Q: What does SOGGA give for the (101) surface plane of tetragonal strontium bismuth fluoride (Sr2BiF2) (I4/mmm) (7.8 Å film)?
A: The average DOS within approximately ±0.2 eV of the Fermi level is 0.264 states/eV per atom.

Task: estimate the DFT-HSE06 result for orthorhombic scandium copper sulfide (Sc2CuS) (Cmcm).
Answer: average DOS within approximately ±0.2 eV of the Fermi level 0.394 states/eV per atom

Task: estimate the rVV10 result for a 2D sheet of monoclinic hafnium titanium telluride (Hf2TiTe6) (C2/m) (1 layer).
Answer: average DOS within approximately ±0.2 eV of the Fermi level 0.358 states/eV per atom

Task: estimate the SOGGA result for trigonal discandium carbide (P-3m1).
Answer: average DOS within approximately ±0.2 eV of the Fermi level 0.904 states/eV per atom and average vF 2.132 10⁵ m/s

Q: What does MS0 give for the (100) surface of BaZnAl3 (I-4m2) (13.4 Å film) (remark: doubtful: the k-mesh, or the interpolation on it, may be too coarse)?
A: The average DOS within approximately ±0.2 eV of the Fermi level is 0.446 states/eV per atom.

Q: What does HISS give for tetragonal V-Fe-Pt compound VFe4Pt5 (P4/mmm)?
A: The average DOS within approximately ±0.2 eV of the Fermi level is 0.344 states/eV per atom, the spin polarization near the Fermi level is -15.90 % and the maximum spin magnetic moment on a single atom is 3.489 Bohr magnetons.

Task: estimate the DFT-PBEsol result for hexagonal AsC2Hf4In (P-6m2).
Answer: average DOS within approximately ±0.2 eV of the Fermi level 0.398 states/eV per atom, shear modulus (VRH average) 98.03 GPa, modulus of elasticity (Hill average) 242.6 GPa, elastic stiffness constant C11 273.8 GPa, elastic stiffness constant C12 84.89 GPa and elastic stiffness constant C13 98.66 GPa

Q: What does DFT-HSE06 give for the (11-20) surface of RhPd (P3m1) (9.5 Å film)?
A: The average DOS within approximately ±0.2 eV of the Fermi level is 0.936 states/eV per atom.

Task: estimate the DFT-PBEsol result for monoclinic barium indium antimonide (BaIn4Sb2) (C2/m).
Answer: average DOS within approximately ±0.2 eV of the Fermi level 0.314 states/eV per atom, shear modulus (VRH average) 13.19 GPa, modulus of elasticity (Hill average) 35.31 GPa, polycrystalline Poisson's ratio ν (Hill average) 0.339, longitudinal sound velocity vl (polycrystalline) 2.855 km/s and aggregate shear-wave velocity VS 1.409 km/s

Task: estimate the SCAN+rVV10 result for the orthorhombic Ta-Mo compound Ta3Mo(100) surface (Pmma) (9.2 Å film).
Answer: average DOS within approximately ±0.2 eV of the Fermi level 1.036 states/eV per atom

Q: What does DFT-HSE06 give for a (110)-oriented film of Mg-Sc-Pd compound MgSc3Pd2 (about 12 Å thick)?
A: The average DOS within approximately ±0.2 eV of the Fermi level is 0.628 states/eV per atom.

Q: What does DFT-r2SCAN give for the (010) surface of MnFe4Ni (Amm2) (4.2 Å film)?
A: The average DOS within approximately ±0.2 eV of the Fermi level is 0.705 states/eV per atom, the spin polarization near the Fermi level is -58.35 % and the maximum spin magnetic moment on a single atom is 4.065 Bohr magnetons.